Relaxed structures from a DFT study of interstitial O near the interface of orthorhombic Hf0.5Zr0.5O2(100) on amorphous SiO2

They can include metastable forms and reference structures, such as a clean host or a free molecule. Learned potentials proposed many of the starting structures, and made any amorphous part.

A periodic cell (Hf25O175Si37Zr25, charge +1, net moment 1 μB), relaxed in HSE06:
262
Lattice="11.3069 0 0 0.0483 11.343 0 0 0 25.8547" pbc="T T T"
O 1.615 9.924 0.025
O 0.743 1.06 0.083
O 2.912 5.963 0.145
O 5.005 7.467 0.158
O 7.255 8.87 0.249
O 6.751 1.045 0.254
O 9.331 1.937 0.272
O 0.371 6.863 0.295
O 4.871 4.072 0.425
Hf 3.337 8.862 0.626
Zr 9.133 4.147 0.958
Hf 1.105 5.043 0.993
Zr 11.283 8.782 1.03
Zr 2.448 1.931 1.085
Zr 4.71 5.768 1.326
Zr 6.826 10.651 1.343
Hf 5.971 2.807 1.42
Hf 8.282 7.415 1.391
Hf 10.447 0.709 1.492
O 2.997 10.901 1.727
O 10.933 3.667 1.833
O 4.272 1.692 1.937
O 6.641 6.209 1.86
O 1.797 8.299 1.867
O 8.729 10.883 1.885
O 7.75 3.424 2.466
O 2.051 3.509 2.482
O 9.964 8.016 2.506
O 0.974 1.171 2.582
O 8.937 5.687 2.585
O 4.168 8.079 2.566
O 11.046 10.31 2.63
O 3.259 5.69 2.692
O 5.464 10.331 2.672
O 6.546 1.228 2.819
O 7.493 8.726 2.919
O 5.319 4.138 3.004
O 0.714 6.064 2.953
O 2.985 10.771 3.03
O 9.831 1.7 3.189
Zr 2.464 7.423 3.606
Zr 0.276 2.972 3.664
Zr 7.095 5.202 3.676
Zr 9.235 9.754 3.699
Zr 4.843 0.718 3.803
Hf 10.334 6.383 4.001
Hf 5.623 8.69 3.971
Hf 8.026 1.912 4.084
Hf 3.451 4.178 4.061
Hf 1.072 11.011 4.12
O 3.545 2.087 4.528
O 10.326 4.312 4.544
O 5.837 6.619 4.459
O 1.253 8.897 4.496
O 8.104 11.174 4.575
O 9.585 8.177 5.041
O 0.463 1.412 5.12
O 7.308 3.644 5.091
O 2.768 5.904 5.136
O 5.029 10.448 5.122
O 8.494 5.913 5.223
O 3.95 8.169 5.23
O 1.708 3.632 5.257
O 10.708 10.479 5.268
O 6.196 1.365 5.37
O 4.712 4.354 5.735
O 0.202 6.61 5.717
O 6.973 8.905 5.657
O 2.468 11.171 5.658
O 9.162 2.111 5.834
Zr 2.325 1.888 6.326
Zr 9.117 4.181 6.338
Zr 4.585 6.434 6.291
Zr 0.084 8.68 6.279
Zr 6.878 10.934 6.344
Hf 8.126 7.502 6.596
Hf 3.645 9.764 6.642
Hf 10.356 0.732 6.695
Hf 5.868 2.976 6.716
Hf 1.378 5.218 6.68
O 6.437 6.313 7.114
O 1.925 8.636 7.131
O 4.145 1.829 7.22
O 10.958 4.063 7.193
O 8.687 10.918 7.217
O 0.85 1.199 7.629
O 9.899 8.025 7.639
O 3.161 5.743 7.698
O 5.414 10.307 7.694
O 7.638 3.516 7.75
O 11.039 10.286 7.832
O 8.779 5.772 7.851
O 4.277 8.063 7.853
O 6.53 1.238 8.001
O 2.001 3.472 7.955
O 0.769 6.349 8.347
O 7.524 8.655 8.313
O 5.253 4.037 8.438
O 3.069 10.909 8.356
O 9.793 1.83 8.458
Zr 6.953 5.296 8.939
Zr 2.518 7.498 8.897
Zr 9.235 9.792 8.911
Zr 4.76 0.707 8.993
Zr 0.204 2.958 8.985
Hf 10.224 6.48 9.199
Hf 1.226 10.886 9.167
Hf 5.71 8.774 9.309
Hf 7.941 1.993 9.387
Hf 3.435 4.101 9.385
O 5.707 6.683 9.687
O 1.219 8.829 9.653
O 10.329 4.42 9.846
O 8.274 -0.001 9.997
O 3.553 2.033 10.026
O 0.659 1.284 10.116
O 9.616 8.213 10.235
O 2.738 5.892 10.265
O 5.163 10.534 10.271
O 7.312 3.771 10.42
O 8.426 6.033 10.409
O 10.729 10.439 10.375
O 3.903 8.267 10.543
O 6.209 1.512 10.648
O 1.621 3.604 10.648
O 7.042 9.024 10.936
O 11.328 6.613 11.024
O 4.676 4.376 11.064
O 2.265 10.898 11.119
O 9.164 2.271 11.165
Zr 2.179 1.597 11.541
Zr 9.045 4.335 11.515
Zr 4.454 6.473 11.464
Zr 0.144 8.724 11.458
Hf 9.974 0.459 11.686
Zr 6.741 11.018 11.711
Hf 8.24 7.617 11.846
Hf 1.228 5.319 11.88
Hf 5.896 3.095 12.13
O 6.387 6.448 12.155
O 1.837 8.294 12.281
Hf 3.354 9.575 12.338
O 10.865 4.034 12.542
O 0.27 1.525 12.597
O 8.45 11.182 12.621
O 3.012 5.855 12.845
O 9.904 8.226 12.88
O 3.454 0.981 12.984
O 8.775 5.858 12.998
O 10.957 10.373 12.956
O 5.186 10.427 13.103
O 6.061 1.313 13.152
O 7.442 3.868 13.221
O 4.622 7.8 13.184
O 1.881 3.292 13.308
Si 0.266 2.896 13.433
O 7.294 8.353 13.525
O 4.508 3.433 13.575
Si 6.114 7.303 13.574
Si 4.785 0.531 13.809
O 0.813 5.885 13.797
Si 10.344 9.309 14.033
Si 7.808 5.201 14.149
O 2.715 9.89 14.199
Si 2.292 6.148 14.344
Si 3.158 3.521 14.416
O 6.498 6.087 14.615
O 0.324 8.746 14.81
O 10.991 2.638 14.866
O 9.21 9.591 15.147
O 2.901 4.908 15.191
O 2.553 7.467 15.206
Si 1.886 8.947 15.198
O 4.738 0.658 15.433
O 2.87 2.365 15.51
O 8.689 4.963 15.471
O 0.327 0.246 15.988
Si 11.043 1.727 16.202
Si 4.088 1.805 16.411
O 9.539 7.313 16.415
O 5.085 3.083 16.587
Si 9.217 8.892 16.626
O 9.508 1.543 16.652
Si 9.422 5.732 16.706
O 1.783 9.541 16.718
O 10.815 4.975 17.035
Si 0.522 10.453 17.161
O 0.563 2.597 17.28
O 7.511 2.992 17.441
O 7.793 9.059 17.427
O 10.447 9.616 17.411
Si 6.04 3.489 17.825
O 3.635 1.373 17.914
Si 8.748 2.123 17.95
Si 11.134 3.783 18.099
O 8.626 5.532 18.074
O 6.08 5.073 18.176
O 0.794 11.281 18.521
O 9.804 3.078 18.735
O 8.195 0.888 18.811
Si 7.12 8.829 18.911
Si 7.343 5.727 18.991
O 5.54 2.646 19.112
O 5.524 9.029 19.235
O 0.779 4.306 19.267
O 7.308 7.289 19.314
Si 4.202 1.787 19.398
O 1.364 6.861 19.705
O 7.896 9.833 19.903
Si 0.354 10.92 20.029
Si 8.547 11.29 20.08
O 4.549 0.448 20.208
O 0.675 9.366 20.205
O 10.113 11.151 20.292
O 7.509 4.916 20.37
Si 1.214 5.383 20.355
O 3.303 2.634 20.463
O 3.166 8.653 20.454
Si 1.638 8.17 20.625
Si 4.762 8.742 20.658
O 2.628 5.028 21.035
O 1.073 0.538 21.064
O 5.106 4.339 21.297
O 7.904 0.667 21.372
O 5.268 7.384 21.382
Si 3.601 3.852 21.519
O 0.149 5.462 21.583
Si 6.656 4.517 21.673
Si 4.599 0.086 21.79
O 5.096 9.889 21.759
O 1.191 7.793 22.142
O 7.247 3.132 22.223
O 3.179 0.235 22.525
Si 7.177 1.55 22.466
Si 1.62 0.639 22.562
O 5.649 1.032 22.583
O 6.721 5.712 22.771
Si 0.507 6.471 22.8
Si 5.592 6.867 22.878
O 3.441 3.516 23.11
O 1.408 2.088 23.248
O 0.841 10.974 23.543
O 4.279 6.239 23.587
O 10.49 6.712 23.682
O 8.01 1.337 23.845
O 1.671 5.876 23.762
O 6.165 8.116 23.767
Si 2.543 2.749 24.229
Si 2.954 6.572 24.461
O 2.87 8.152 24.685
O 3.286 1.619 25.12
Si 0.674 10.998 25.127
Si 7.915 1.887 25.327
Si 10.245 6.46 25.273
Si 5.887 8.594 25.263
O 1.908 3.536 25.568
O 10.737 4.831 25.586
O 7.436 3.394 25.692
O 5.069 9.931 25.733
O 8.69 5.911 25.819
O 9.697 8.011 25.807
O 10.564 10.513 25.787

A periodic cell (Hf25O175Si37Zr25, charge +1, net moment 1 μB), relaxed in HSE06:
262
Lattice="11.3069 0 0 0.0483 11.343 0 0 0 25.8547" pbc="T T T"
O 9.685 7.965 0.005
O 2.895 5.966 0.124
O 4.978 7.566 0.144
O 11.205 10.257 0.088
O 6.752 1.025 0.192
O 7.282 8.838 0.229
O 9.327 1.872 0.292
O 0.328 6.763 0.292
O 2.483 10.833 0.335
O 4.902 4.109 0.395
Hf 3.492 9.077 0.801
Hf 1.086 4.97 0.936
Zr 2.466 1.855 0.989
Zr 9.122 4.118 0.958
Zr 11.245 8.567 1.208
Zr 4.661 5.802 1.286
Zr 6.806 10.651 1.315
Hf 10.466 0.597 1.449
Hf 5.964 2.8 1.362
Hf 8.217 7.38 1.392
O 1.831 8.276 1.75
O 8.765 10.767 1.755
O 4.298 1.644 1.859
O 10.922 3.726 1.852
O 6.587 6.203 1.858
O 7.722 3.393 2.447
O 0.927 1.078 2.509
O 2.042 3.414 2.453
O 8.886 5.64 2.594
O 9.857 7.939 2.57
O 4.166 7.992 2.589
O 5.307 10.297 2.567
O 6.623 1.143 2.739
O 3.22 5.619 2.658
O 2.641 10.224 2.735
O 10.959 10.226 2.719
O 0.696 6.147 2.946
O 7.421 8.757 2.896
O 5.308 4.075 2.999
O 9.832 1.655 3.119
O 3.019 11.289 3.355
Zr 0.281 2.893 3.625
Zr 2.418 7.346 3.581
Zr 7.057 5.165 3.672
Zr 9.18 9.705 3.73
Zr 4.929 0.736 3.766
Hf 3.449 4.124 4.047
Hf 10.3 6.323 4.029
Hf 5.6 8.683 3.973
Hf 8.053 1.899 4.054
Hf 1.03 10.916 4.117
O 3.61 2.071 4.549
O 10.337 4.26 4.528
O 5.835 6.615 4.461
O 1.208 8.799 4.494
O 8.096 11.162 4.545
O 0.462 1.361 5.091
O 7.317 3.616 5.075
O 2.757 5.872 5.114
O 9.563 8.133 5.06
O 5.034 10.452 5.095
O 1.707 3.582 5.236
O 8.481 5.869 5.231
O 3.936 8.16 5.235
O 10.687 10.424 5.312
O 6.242 1.359 5.353
O 6.981 8.897 5.64
O 4.721 4.348 5.718
O 0.169 6.552 5.735
O 9.18 2.076 5.804
O 2.374 11.096 5.777
Zr 2.32 1.832 6.315
Zr 9.117 4.142 6.331
Zr 4.574 6.419 6.282
Zr 0.073 8.634 6.303
Zr 6.875 10.923 6.346
Hf 8.113 7.474 6.6
Hf 3.635 9.742 6.648
Hf 10.362 0.697 6.693
Hf 5.859 2.955 6.702
Hf 1.373 5.173 6.673
O 6.423 6.296 7.112
O 1.92 8.59 7.134
O 4.145 1.791 7.21
O 10.955 4.028 7.189
O 8.682 10.894 7.21
O 0.839 1.186 7.638
O 9.888 7.996 7.648
O 7.63 3.491 7.734
O 3.155 5.716 7.686
O 5.413 10.286 7.684
O 8.771 5.744 7.849
O 2.001 3.442 7.943
O 4.272 8.039 7.857
O 11.033 10.26 7.851
O 6.527 1.216 7.991
O 0.764 6.316 8.344
O 7.516 8.633 8.306
O 9.781 1.811 8.448
O 5.248 4.011 8.428
O 3.076 10.87 8.391
Zr 6.948 5.273 8.933
Zr 2.51 7.473 8.893
Zr 9.227 9.773 8.917
Zr 4.758 0.686 8.994
Zr 0.2 2.932 8.98
Hf 10.22 6.454 9.198
Hf 1.224 10.865 9.175
Hf 5.706 8.754 9.305
Hf 7.936 1.974 9.381
Hf 3.43 4.079 9.375
O 5.709 6.662 9.684
O 1.219 8.808 9.657
O 10.32 4.398 9.839
O 3.543 2.013 10.013
O 8.312 11.326 9.985
O 0.639 1.261 10.127
O 9.615 8.193 10.235
O 2.738 5.87 10.26
O 5.169 10.513 10.269
O 7.31 3.755 10.416
O 8.422 6.015 10.408
O 10.722 10.417 10.383
O 3.903 8.245 10.54
O 6.203 1.497 10.639
O 1.615 3.587 10.635
O 7.047 9.009 10.927
O 11.325 6.595 11.02
O 4.675 4.357 11.053
O 2.265 10.886 11.129
O 9.16 2.256 11.162
Zr 2.179 1.586 11.538
Zr 9.045 4.321 11.513
Zr 4.457 6.454 11.456
Zr 0.142 8.705 11.461
Hf 9.992 0.452 11.688
Zr 6.748 11.005 11.703
Hf 8.243 7.604 11.845
Hf 1.234 5.306 11.873
Hf 5.904 3.089 12.127
O 6.387 6.439 12.152
O 1.837 8.278 12.283
Hf 3.359 9.553 12.333
O 10.868 4.028 12.531
O 0.277 1.52 12.611
O 8.46 11.166 12.608
O 3.015 5.851 12.84
O 9.902 8.225 12.884
O 3.468 1.004 12.976
O 8.779 5.852 12.996
O 10.97 10.367 12.956
O 6.079 1.309 13.142
O 5.183 10.43 13.096
O 7.448 3.865 13.228
O 4.621 7.796 13.175
O 1.89 3.304 13.287
Si 0.277 2.901 13.429
O 7.292 8.348 13.519
O 4.521 3.444 13.571
Si 6.112 7.299 13.568
Si 4.795 0.539 13.797
O 0.813 5.884 13.786
Si 10.347 9.31 14.033
Si 7.81 5.205 14.152
O 2.716 9.891 14.188
Si 2.29 6.152 14.336
Si 3.163 3.531 14.4
O 6.491 6.084 14.611
O 0.324 8.745 14.814
O 11.019 2.671 14.872
O 9.218 9.611 15.146
O 2.9 4.912 15.182
O 2.554 7.47 15.198
Si 1.888 8.951 15.192
O 4.758 0.687 15.419
O 2.865 2.37 15.487
O 8.683 5.004 15.485
O 0.351 0.279 15.999
Si 11.048 1.751 16.201
Si 4.098 1.838 16.384
O 9.537 7.352 16.445
O 5.059 3.149 16.549
O 9.499 1.565 16.608
Si 9.23 8.936 16.636
Si 9.414 5.769 16.726
O 1.798 9.554 16.708
O 10.802 4.998 17.042
Si 0.556 10.483 17.167
O 0.541 2.616 17.302
O 7.492 3.053 17.349
O 7.805 9.126 17.431
O 10.467 9.664 17.407
Si 6.034 3.569 17.767
O 3.666 1.398 17.887
Si 8.702 2.155 17.878
Si 11.088 3.798 18.106
O 6.093 5.146 18.149
O 8.633 5.571 18.107
O 0.87 11.296 18.532
O 8.104 0.925 18.718
O 9.744 3.089 18.703
Si 7.092 8.893 18.896
Si 7.337 5.793 19.003
O 5.546 2.741 19.064
O 5.479 9.05 19.175
O 0.695 4.307 19.306
O 7.313 7.36 19.309
Si 4.242 1.839 19.356
O 1.302 6.872 19.683
O 7.809 9.928 19.908
Si 8.464 0.028 20.005
Si 0.328 10.913 20.004
O 0.572 9.34 20.123
O 10.084 11.207 20.133
O 4.685 0.521 20.152
O 3.292 2.646 20.41
O 7.469 5.013 20.405
Si 1.163 5.405 20.355
O 3.102 8.692 20.409
Si 1.574 8.193 20.581
Si 4.706 8.773 20.593
O 2.607 5.063 20.964
O 1.004 0.411 21.162
O 5.074 4.354 21.243
O 7.99 0.827 21.3
O 5.217 7.42 21.327
Si 3.566 3.883 21.451
O 0.139 5.493 21.615
Si 4.684 0.135 21.726
Si 6.597 4.577 21.685
O 5.067 9.911 21.692
O 1.12 7.864 22.109
O 7.22 3.213 22.258
O 3.267 0.376 22.416
Si 7.238 1.621 22.444
Si 1.695 0.613 22.586
O 5.747 1.018 22.563
O 6.56 5.748 22.809
Si 0.448 6.552 22.802
Si 5.5 6.971 22.851
O 3.377 3.621 23.049
O 1.403 2.083 23.204
O 4.126 6.557 23.588
O 10.413 6.739 23.675
O 6.175 8.187 23.714
O 1.209 10.894 23.702
O 8.086 1.373 23.807
O 1.606 6.055 23.811
Si 2.519 2.813 24.158
Si 2.843 6.787 24.559
O 3.331 1.724 25.024
O 2.669 8.346 24.978
Si 5.924 8.63 25.221
Si 7.94 1.863 25.307
Si 10.193 6.417 25.259
Si 1.147 11.083 25.286
O 1.883 3.551 25.519
O 10.683 4.772 25.524
O 7.455 3.369 25.67
O 5.202 10.018 25.675
O 0.641 1.2 25.848
O 8.648 5.881 25.825

A periodic cell (Hf25O175Si37Zr25), relaxed in HSE06:
262
Lattice="11.3069 0 0 0.0483 11.343 0 0 0 25.8547" pbc="T T T"
O 9.71 7.958 0.019
O 2.916 5.965 0.103
O 11.205 10.219 0.066
O 6.761 1.061 0.18
O 4.976 7.608 0.181
O 7.284 8.854 0.238
O 9.337 1.884 0.28
O 4.999 4.209 0.348
O 0.345 6.734 0.32
O 2.46 10.845 0.37
Hf 3.519 9.155 0.941
Zr 9.152 4.122 0.959
Hf 1.15 4.958 0.983
Zr 2.466 1.698 1.101
Zr 11.274 8.55 1.218
Hf 5.974 2.86 1.327
Zr 4.65 5.845 1.311
Zr 6.795 10.681 1.3
Hf 10.438 0.572 1.418
Hf 8.223 7.396 1.396
O 4.359 1.755 1.833
O 1.857 8.224 1.769
O 8.757 10.745 1.751
O 10.935 3.753 1.872
O 6.593 6.242 1.882
O 7.698 3.393 2.442
O 0.802 1.084 2.474
O 2.033 3.314 2.526
O 5.248 10.233 2.482
O 3.096 5.558 2.579
O 8.883 5.637 2.604
O 4.194 7.877 2.615
O 9.861 7.936 2.576
O 6.599 1.087 2.738
O 10.979 10.201 2.694
O 2.684 10.131 2.83
O 7.426 8.763 2.921
O 2.936 0.158 3.044
O 5.281 4.156 2.973
O 0.673 6.147 2.98
O 9.774 1.657 3.094
Zr 0.241 2.859 3.63
Zr 2.404 7.334 3.589
Zr 4.85 0.699 3.722
Zr 7.057 5.169 3.662
Zr 9.214 9.71 3.719
Hf 8.013 1.877 4.042
Hf 3.426 4.111 4.021
Hf 10.288 6.322 4.037
Hf 5.602 8.658 3.957
Hf 1.145 10.87 4.032
O 10.319 4.256 4.54
O 5.84 6.606 4.487
O 1.157 8.735 4.49
O 3.642 2.093 4.565
O 8.108 11.146 4.555
O 5.043 10.423 5.048
O 0.499 1.327 5.063
O 7.302 3.602 5.068
O 2.76 5.851 5.095
O 9.545 8.132 5.069
O 8.464 5.861 5.241
O 3.929 8.139 5.243
O 6.218 1.336 5.346
O 1.694 3.571 5.25
O 10.721 10.413 5.28
O 4.717 4.343 5.716
O 6.956 8.877 5.66
O 2.436 11.089 5.706
O 9.185 2.064 5.785
O 0.147 6.533 5.759
Zr 2.317 1.819 6.284
Zr 9.108 4.127 6.317
Zr 4.576 6.399 6.271
Zr 0.064 8.633 6.284
Zr 6.872 10.911 6.318
Hf 10.375 0.671 6.639
Hf 8.105 7.468 6.596
Hf 3.641 9.723 6.621
Hf 5.845 2.939 6.677
Hf 1.362 5.158 6.663
O 6.417 6.291 7.127
O 1.916 8.595 7.13
O 4.136 1.788 7.213
O 10.946 4.018 7.191
O 8.683 10.881 7.195
O 0.837 1.167 7.613
O 7.618 3.478 7.726
O 3.142 5.707 7.679
O 9.879 7.991 7.652
O 5.403 10.28 7.664
O 11.032 10.251 7.837
O 1.991 3.431 7.947
O 8.765 5.732 7.852
O 4.267 8.028 7.863
O 6.524 1.201 7.988
O 7.512 8.631 8.317
O 9.778 1.797 8.436
O 5.242 4.005 8.424
O 0.76 6.307 8.351
O 3.068 10.867 8.37
Zr 6.94 5.262 8.922
Zr 2.501 7.465 8.877
Zr 9.226 9.772 8.898
Zr 4.749 0.679 8.971
Zr 0.185 2.921 8.962
Hf 10.212 6.453 9.187
Hf 1.222 10.859 9.154
Hf 5.699 8.748 9.294
Hf 7.934 1.966 9.36
Hf 3.423 4.073 9.359
O 5.707 6.657 9.69
O 1.217 8.805 9.656
O 10.319 4.394 9.837
O 3.545 2.008 10.01
O 8.309 11.319 9.984
O 0.645 1.252 10.113
O 9.606 8.193 10.235
O 2.738 5.865 10.255
O 5.168 10.509 10.255
O 7.308 3.747 10.414
O 8.417 6.012 10.407
O 10.72 10.415 10.371
O 3.896 8.241 10.548
O 6.202 1.493 10.638
O 1.611 3.581 10.635
O 7.03 9.002 10.94
O 11.319 6.594 11.017
O 4.67 4.35 11.051
O 2.273 10.883 11.122
O 9.162 2.253 11.152
Zr 4.459 6.447 11.448
Zr 0.133 8.703 11.448
Zr 2.178 1.584 11.522
Zr 9.044 4.317 11.501
Hf 9.981 0.449 11.672
Zr 6.74 11.004 11.691
Hf 8.236 7.6 11.837
Hf 1.232 5.304 11.858
Hf 5.905 3.086 12.115
O 6.387 6.426 12.155
O 1.822 8.282 12.29
Hf 3.353 9.543 12.318
O 10.866 4.029 12.524
O 0.271 1.52 12.603
O 8.452 11.167 12.603
O 3.006 5.856 12.832
O 9.895 8.223 12.882
O 10.961 10.369 12.948
O 3.458 1.02 12.979
O 8.78 5.848 12.995
O 6.072 1.308 13.142
O 5.167 10.433 13.089
O 7.45 3.857 13.23
O 4.621 7.785 13.179
O 1.892 3.307 13.281
Si 0.28 2.903 13.415
O 7.291 8.335 13.526
O 4.527 3.451 13.574
Si 6.111 7.287 13.569
Si 4.783 0.542 13.792
O 0.805 5.884 13.778
Si 10.338 9.313 14.023
Si 7.813 5.199 14.148
O 2.712 9.892 14.184
Si 2.281 6.158 14.325
Si 3.164 3.539 14.392
O 6.493 6.073 14.614
O 0.311 8.758 14.818
O 11.035 2.69 14.867
O 9.209 9.615 15.139
O 2.898 4.921 15.173
O 2.535 7.474 15.198
Si 1.878 8.961 15.187
O 4.748 0.691 15.419
O 2.867 2.387 15.492
O 8.688 5.01 15.488
O 0.351 0.303 15.998
Si 11.059 1.78 16.199
Si 4.096 1.846 16.386
O 9.526 7.362 16.461
O 9.508 1.605 16.602
O 5.07 3.147 16.555
Si 9.224 8.95 16.632
Si 9.407 5.777 16.733
O 1.788 9.572 16.704
O 10.801 5.019 17.061
Si 0.549 10.505 17.164
O 0.55 2.644 17.304
O 7.494 3.056 17.382
O 7.799 9.148 17.427
O 10.458 9.687 17.4
Si 6.031 3.573 17.781
O 3.661 1.416 17.894
Si 8.718 2.167 17.888
Si 11.098 3.818 18.121
O 8.622 5.566 18.111
O 6.084 5.153 18.152
O 0.848 11.333 18.525
O 8.15 0.914 18.713
O 9.758 3.1 18.719
Si 7.095 8.907 18.894
Si 7.326 5.801 19.007
O 5.534 2.754 19.079
O 5.484 9.062 19.18
O 0.703 4.323 19.325
O 7.317 7.371 19.294
Si 4.234 1.846 19.372
O 1.359 6.865 19.707
O 7.819 9.932 19.91
Si 8.485 0.027 20.013
Si 0.347 10.918 20.006
O 4.688 0.519 20.148
O 0.617 9.345 20.058
O 10.099 11.183 20.174
O 3.293 2.634 20.447
O 7.443 5.035 20.415
Si 1.182 5.407 20.389
O 3.125 8.706 20.447
Si 1.593 8.205 20.586
Si 4.73 8.786 20.611
O 2.606 5.033 21.02
O 1.03 0.401 21.169
O 7.995 0.847 21.286
O 5.07 4.329 21.293
O 5.254 7.436 21.335
Si 3.563 3.854 21.518
O 0.145 5.526 21.632
Si 4.7 0.147 21.728
Si 6.592 4.589 21.71
O 5.109 9.929 21.698
O 1.075 7.918 22.099
O 7.253 3.233 22.261
O 3.287 0.37 22.421
Si 7.255 1.64 22.441
O 5.757 1.052 22.547
Si 1.714 0.604 22.605
O 6.554 5.76 22.83
Si 0.447 6.595 22.818
Si 5.508 6.998 22.874
O 3.381 3.585 23.112
O 1.419 2.062 23.237
O 4.119 6.629 23.592
O 10.413 6.748 23.694
O 6.191 8.206 23.734
O 1.235 10.862 23.697
O 8.101 1.371 23.797
O 1.625 6.143 23.813
Si 2.521 2.776 24.24
Si 2.852 6.863 24.595
O 3.321 1.673 25.089
O 2.684 8.403 25.062
Si 5.913 8.658 25.239
Si 7.955 1.886 25.293
Si 10.214 6.402 25.281
Si 1.143 11.061 25.282
O 10.697 4.76 25.525
O 7.493 3.398 25.633
O 1.893 3.523 25.586
O 5.211 10.059 25.662
O 0.616 1.173 25.822
O 8.662 5.885 25.843
